compound & space group & system & method & remark & result & experiment \\
\hline
ordered Rb$_{0.5}$Li$_{0.5}$HCl$_{2}$ & I222 & - & PBEsol+D3 & - & bulk modulus B$_{0}$ 17 GPa & - \\
Ca3Ag8Ga & Cm & - & PBEsol & - & mean density of states in a window of roughly ±0.4 eV centred on E$_{F}$ 0.435 states/eV per atom & - \\
KAg$_{2}$SbSe$_{4}$ & I$\bar{4}$2m & neutral K vacancy, 32-atom supercell, referenced to the pure elements & PET-OMAD-S (machine-learned potential) & - & E$_{f}$ 2.81 eV & - \\
copper gallium telluride & P3m1 & (11$\bar{2}$0) facet, 6.4 Å thick film & HSE06 & - & calculated minimum direct energy gap 1.439 eV & bulk CuGaTe2 (chalcopyrite, I-42d): band gap 1.23 eV \\
LaPd2Ga & P63/mmc & (10-10) surface, 11.4 Å film & HISS & doubtful: it includes the strain energy of another functional's geometry & surface formation energy 1.39 J/m2 & - \\
TaW$_{7}$ & P4/mmm & - & r²SCAN & - & mean density of states in a window of roughly ±0.4 eV centred on E$_{F}$ 0.363 states/eV per atom & - \\
In3Al2N5 & Imm2 & neutral In interstitial, 30-atom cell & HSE06 & - & calculated max. energy gap near E$_{F}$ 0.857 eV; calculated highest occupied to lowest unoccupied eigenvalue gap 0.000 eV & Al0.40In0.60N (alloy, P63mc): optical gap 2.3 eV (film, 298 K, apparent gap, high residual carrier concentration, optical transmittance) \\
Zr$_{4}$O & R$\bar{3}$ & neutral Zr interstitial, supercell of 30 atoms, under zirconium-rich conditions & PET-OMat-S (machine-learned potential) & - & E$_{f}$ 2.76 eV & - \\
Y$_{8}$P$_{4}$Se$_{3}$ & C2/m & neutral P vacancy (site 2 of 3), calculated in a cell of 30 atoms & r²SCAN & - & mean density of states in a window of roughly ±0.4 eV centred on E$_{F}$ 0.409 states/eV per atom & - \\
Y$_{5}$ScAl$_{4}$ & P4/mmm & (110) facet, 7.5 Å thick film & WC & - & mean density of states in a window of roughly ±0.2 eV centred on E$_{F}$ 1.310 states/eV per atom & - \\
AuGaS$_{2}$ & R$\bar{3}$m & - & PBEsol & - & E$_{f}$ -0.42 eV/atom & - \\
Pb6Te3SeBr4 & P1 & - & HSE06 & - & calculated E$_{g}$ 1.64 eV & - \\
B20 PtAl & P2$_{1}$3 & In substituting for Pt, 1 out of 16 & HSE06 & - & substitution energy 3.12 eV & - \\
Pt5SnSb & P4/mmm & neutral Sb vacancy, 28-atom cell & r²SCAN & doubtful: the average over energy may be far from the value at the Fermi level itself, and can even change the other way & mean density of states in a window of roughly ±0.4 eV centred on E$_{F}$ 0.362 states/eV per atom & - \\
RhAg$_{3}$Zn$_{4}$ & P4/mmm & neutral antisite Zn on the Ag sublattice (14-fold site), 32-atom supercell, referenced to the pure elements & WC & doubtful: it includes the strain energy of another functional's geometry & E$_{f}$ 0.09 eV & - \\
Ca$_{3}$Ga$_{2}$O$_{6}$ & I4/mmm & (101) facet, 7.4 Å thick film & r²SCAN & - & surface formation energy 0.88 J/m2 & - \\
YScSe$_{2}$ & Cm & - & HSE06 & - & mean density of states in a window of roughly ±0.4 eV centred on E$_{F}$ 0.288 states/eV per atom & - \\
WSiC2 & R3m & - & r²SCAN & - & unit-cell edge length a 3.101 Å; cell length c 16.77 Å; theoretical density 8.415 g/cc; mean distance to the closest neighbouring atom 1.931 Å; shortest interatomic distance 1.870 Å & - \\
Ag2PbBr4 & C2/m & (110) surface, 8.5 Å film & HSE03 & - & calculated E$_{g}$ 3.65 eV & - \\
MgVO3 & Cmcm & (010) surface, 15.2 Å film & r²SCAN & - & surface formation energy 0.88 J/m2 & - \\
Ba$_{2}$CaTaO$_{6}$ & C2/m & (010) facet, 8.9 Å thick film & HSE06 & - & vacuum work function 6.31 eV & - \\
Y$_{3}$ZnGa$_{2}$ & - & (110) film, roughly 10 angstroms thick & SG4 & - & vacuum work function 3.48 eV & - \\
Nb$_{4}$SiBi$_{2}$ & - & (100) film, slab thickness of about 10 Å, indexed in the ordered cell, Nb atoms nearest the surface replaced with Ti & PBEsol & - & mean distance to the closest neighbouring atom 2.628 Å; thickness d from the bottommost to the topmost atom 9.127 Å; distance from a substituted site to the nearest host atom in the film 2.498 Å & - \\
ferrous fluoride & Pbcn & (010) facet, 11.5 Å thick film & r²SCAN & not the ground state; doubtful: the run may have ended in a false, metastable or unconverged electronic or spin state & electron affinity χ 3.28 eV & - \\